DFT results

reaction MoO2(acac)2* + H* → MoO2(acac)* + Hacac* on Mo(110) precovered with 9.1 H per nm², 1.75 nm² cell, Hacac: acetylacetone (enol), acac: acetylacetonate by optB88-vdW//rev-vdW-DF2 (remark: the same calculation in rev-vdW-DF2 missed its lab check on clean surfaces' barriers; the barrier may be too high, as the path starts above the reactants' lowest state; the barrier may be too low, as DFT didn't follow the whole path; a lower path may have been missed; DFT didn't follow the whole path) -> activation energy relative to the separately adsorbed reactants 2.25 eV
cyclo[C(C(C)(CH3))CHCHC(CH3)CHCH](ads) + O(ads) → cyclo[C(C(C)(CH3))CHCHC(CH2)CHCH](ads) + OH(ads) on Ru(0001) by r2SCAN+rVV10//rev-vdW-DF2 (remark: the same calculation in rev-vdW-DF2 missed its lab check) -> activation energy relative to the separately adsorbed reactants 1.71 eV